Task: estimate the RPBE at r²SCAN's lattice result for the Cu–B complex (Cuᵢ–B_Si) in alpha-quartz SiO₂ (space group P3₂21, no. 154) (C1 geometry, q = 0).
Answer: average B–O bond length over 2 bonds to the defect B 1.438 Å